DFT results

1. La3Ag2Al4 in C2/m, (110) surface, 8.5 Å film: vdW-DF-C09 work function 2.95 eV
2. iridium copper boride IrCuB in Fdd2: DFT-r2SCAN formation energy -0.21 eV/atom
3. intermetallic Y$_{2}$FeGa$_{6}$ in Fm-3m, (1 1 1) facet, t$_{film}$ = 4.9 Å: DFT-PBEsol mean distance to the nearest neighbour 2.576 Å, distance between the film's outermost nuclei 2.852 Å, shortest distance between two atoms 2.444 Å
4. titanium vanadium oxide TiVO$_{3}$ in R32, neutral titanium on the vanadium site (Ti$_\text{V}$), 40-atom supercell: LDA+U theoretical widest gap near the Fermi level 0.318 eV, theoretical gap between filled and empty levels 0.000 eV